DFT-r2SCAN predicts that an O atom (bonded to 2 In, 1 Ga and 1 Zn; 3.08 Å from the defect) at an O vacancy (charge 0; the missing O was bonded to 1 In, 1 Ga and 2 Zn; nearest metals In at 1.7 Å, Zn at 1.9 Å, Zn at 2.1 Å, Ga at 2.6 Å and In at 3.3 Å) in amorphous InGaZnO4 (remark: such values missed their lab check; a learned potential made the glass; the sign means little, as η is near 1) has a ¹⁷O QCC (C_Q) of -2.11 MHz and an EFG tensor asymmetry of 0.93. DFT-r2SCAN gives an O atom (bonded to 2 In and 1 Zn; 2.93 Å from the defect) at an O vacancy (charge +2; the missing O was bonded to 3 In and 1 Zn; nearest metals In at 2.3 Å, Zn at 2.5 Å, In at 2.7 Å, In at 3.2 Å and In at 3.3 Å) in amorphous In-Zn oxide (In:Zn = 1:2) (remark: such values missed their lab check; a learned potential made the glass) a ¹⁷O QCC (C_Q) of -3.38 MHz and an EFG tensor asymmetry of 0.60. HSE06 on r2SCAN geometries predicts that an O atom (bonded to 1 In, 1 Ga and 1 Zn; 3.12 Å from the defect) at an O vacancy holding one H (charge +1; as H on metal; the missing O was bonded to 1 In and 3 Zn; nearest metals Zn at 1.9 Å, Zn at 1.9 Å, Zn at 1.9 Å, In at 2.4 Å and Zn at 3.4 Å) in a-In–Ga–Zn–O with cation ratio In:Ga:Zn = 1:1:4 (remark: such values missed their lab check; a learned potential made the glass) has a ¹⁷O QCC (C_Q) of 5.42 MHz. DFT-r2SCAN predicts that an O atom (bonded to 1 In, 1 Ga and 1 Zn; 3.97 Å from the defect) at interstitial H (charge -1; as a hydroxyl; nearest metals Ga at 2.5 Å, Zn at 2.5 Å, Ga at 2.6 Å, In at 3.0 Å and Zn at 3.4 Å) in a-In–Ga–Zn–O with cation ratio In:Ga:Zn = 1:3:2 (remark: such values missed their lab check; a learned potential made the glass; metals trap two of the electrons, and in HSE06 such forms are almost never as stable as charge +1) has a ¹⁷O QCC (C_Q) of 4.68 MHz and an EFG tensor asymmetry of 0.41. HSE06 on r2SCAN geometries gives an O atom (bonded to 3 In; 3.48 Å from the defect) at interstitial H (charge -1; as a hydroxyl; nearest metals In at 2.7 Å, In at 2.7 Å, In at 2.8 Å, In at 3.0 Å and In at 3.1 Å) in amorphous-phase In2O3 (remark: such values missed their lab check; a learned potential made the glass; it may ionize in a larger cell; metals trap two of the electrons, and in HSE06 such forms are almost never as stable as charge +1) a ¹⁷O QCC (C_Q) of 4.90 MHz.